First-principles data

At the r2SCAN+D3(BJ) level, TaMoSe₄ (Cm) shows a mean atomic volume of 21.2 Å³ per atom.
At the DFT (PBEsol) level, N at the C position in a sheet of Sc₄C₂F₃ (substitution level 1/8) shows a workfunction of 3.94 eV.